Computed values

compound  space group  case  method  result
CdSiNSb  P3m1  at 1 GPa  PBE0  computed band gap 0.9 eV
ZrTiO4  C2/m  +2.4% uniaxial strain along [010], other dimensions held  DFT (PBEsol)  electron effective mass 2.30 m_e